Calculated properties

Task: estimate the r2SCAN+rVV10 result for HfSi₂N₄ [#62].
Answer: calculated least direct gap 3.02 eV

Q: What does r2SCAN+U give for iron phosphate (FePO₄) [#20]?
A: The calculated least direct gap is 3.11 eV.

Task: estimate the r2SCAN+rVV10 result for Y₂Cu₂MgS₅ [#63].
Answer: calculated least direct gap 1.70 eV

Q: What does hybrid DFT (HSE06) give for zinc-blende silver iodide?
A: The calculated least direct gap is 2.50 eV.
Experimentally, it has a band gap of 2.8 eV (zincblende).

Q: What does r2SCAN+rVV10 give for Y₂MoO₆ [#68]?
A: The calculated least direct gap is 2.73 eV.

Task: estimate the hybrid DFT (HSE06) result for RbLi(NO₃)₂ [#148].
Answer: calculated least direct gap 4.64 eV

Q: What does hybrid DFT (HSE06) give for KPbP [#186]?
A: The calculated least direct gap is 1.03 eV.

Q: What does hybrid DFT (HSE06) give for ZnBe2N2 [R-3m]?
A: The calculated least direct gap is 2.88 eV.

Q: What does r2SCAN+rVV10 give for BaBiS₂F [#39]?
A: The calculated least direct gap is 1.47 eV.

Task: estimate the hybrid DFT (HSE06) result for BaYScZrO₆ [#146].
Answer: calculated least direct gap 5.91 eV

Task: estimate the hybrid DFT (HSE06) result for copper cobalt germanium sulfide (Cu₂CoGeS₄) [#121].
Answer: calculated least direct gap 1.92 eV and calculated band gap with spin-orbit coupling 1.88 eV

Task: estimate the r2SCAN+U result for SrY₂NiO₅ [#57].
Answer: calculated least direct gap 2.76 eV

Q: What does DFT (r2SCAN) give for Ca₃TiOS₄ [#1]?
A: The calculated least direct gap is 1.03 eV.

Task: estimate the hybrid DFT (HSE06) result for CsBi11Fe12MoO38 [Imm2].
Answer: calculated least direct gap 2.53 eV

Q: What does hybrid DFT (HSE06) give for YCu₃O₃ [#52]?
A: The calculated least direct gap is 2.97 eV and the density is 5.69 g/cm³.

Q: What does r2SCAN+U give for SrFeSi₂O₆ [#40]?
A: The calculated least direct gap is 3.51 eV.

Q: What does hybrid DFT (HSE06) give for MnInGaAlO₆ [#157]?
A: The calculated least direct gap is 1.96 eV.

Q: What does hybrid DFT (HSE06) give for Ba₄Sb₂O₉ [#14]?
A: The calculated least direct gap is 3.70 eV.

Task: estimate the hybrid DFT (HSE06) result for Re3Se4F [C2/m].
Answer: calculated least direct gap 2.26 eV and calculated band gap with spin-orbit coupling 2.03 eV

Task: estimate the r2SCAN+rVV10 result for ScTaO₃S [#14].
Answer: calculated least direct gap 1.43 eV

Task: estimate the hybrid DFT (HSE06) result for silver metasilicate (Ag₂SiO₃) [#36].
Answer: calculated least direct gap 1.98 eV and calculated band gap with spin-orbit coupling 1.65 eV

Q: What does r2SCAN+U give for FeScTaO5 [P-1]?
A: The calculated least direct gap is 2.54 eV.

Task: estimate the hybrid DFT (HSE06) result for Be₄BO₄N [#36].
Answer: calculated least direct gap 8.53 eV

Q: What does DFT (r2SCAN) give for Ag₂Hf₂O₅ [#2] (treated as non-magnetic)?
A: The calculated least direct gap is 2.56 eV.